crystal & space group & case & theory & remark & result \\
\hline
monoclinic HfO$_2$ & P2$_1$/c & Y–Y complex (Y$_\text{Hf}$–Y$_\text{Hf}$), charge -1, spin 1/2, about C1 symmetry, nucleus: O with 3 Hf at 2.05 to 2.16 Å, 2.63 Å from the atom with the most spin & PBEsol on HSE06 geometries & a lower, rearranged state exists & isotropic ¹⁷O hyperfine coupling a -10.5 MHz; axial ¹⁷O hyperfine coupling b (A∥ = a + 2b) -19.9 MHz; quadrupole coupling eQVzz/h of ¹⁷O -1.90 MHz; net spin on the atom (in its Voronoi cell) 0.128 electrons \\
α-Al$_2$O$_3$ & R$\bar{3}$c & C–Ga complex (C$_\text{O}$–Ga$_\text{Al}$), charge +3, spin 1/2, about C1 symmetry, nucleus: O with 1 C at 1.40 Å and 3 Al at 1.90 to 2.21 Å, 1.4 Å from the atom with the most spin & DD-PBE0 on HSE06 geometries & - & isotropic ¹⁷O hyperfine coupling a -10.7 MHz; axial ¹⁷O hyperfine coupling b (A∥ = a + 2b) -15.5 MHz; quadrupole coupling eQVzz/h of ¹⁷O -7.99 MHz; net spin on the atom (in its Voronoi cell) 0.080 electrons \\
quartz-type GeO$_2$ & - & Hf–vacancy complex (Hf$_\text{Ge}$–v$_\text{Ge}$), charge -1, spin 1/2, about C1 symmetry, nucleus: O with 1 Ge at 1.70 Å and 1 Hf at 2.02 Å, part of the defect, 3.42 Å from the atom with the most spin & r²SCAN on HSE06 geometries & in a test radical the isotropic part was over 25% off the all-electron value & isotropic ¹⁷O hyperfine coupling a 0.07 MHz; axial ¹⁷O hyperfine coupling b (A∥ = a + 2b) -0.19 MHz \\
beta-Ga$_2$O$_3$ & C2/m & Ca–Ga complex (Ca$_\text{Ga}$–Ga$_\text{i}$), charge +1, spin 1/2, on the Ga site with 6 O at a mean 2.00 Å, about C1 symmetry, nucleus: O with 4 Ga at 1.90 to 2.11 Å, 2.92 Å from the atom with the most spin & HSE06 & this charge is never the stable one & isotropic ¹⁷O hyperfine coupling a -79.7 MHz; axial ¹⁷O hyperfine coupling b (A∥ = a + 2b) -10.0 MHz; quadrupole coupling eQVzz/h of ¹⁷O -2.08 MHz; field-gradient asymmetry η 0.60; net spin on the atom (in its Voronoi cell) 0.070 electrons; net s spin on the atom (in its PAW sphere) 0.009 electrons \\